Simulation summary

N substituting for O near the a-Al2O3/a-InGa3Zn2O8 interface (6.3 Å into the amorphous InGa3Zn2O8 from interface 1, at a site bonded to 1 Ga + 2 In + 1 Zn) was studied in r2SCAN (remark: one site in one model; one charge is only metastable; the glass itself may hold the carrier; includes a wider rearrangement of the stack; not converged with the cell's size; an unsure charge correction; its depth differs with its charge; the same calculation in HSE06 missed its lab check), where its +3/+2 trap level above the valence band edge of amorphous InGa3Zn2O8 equals 2.13 eV.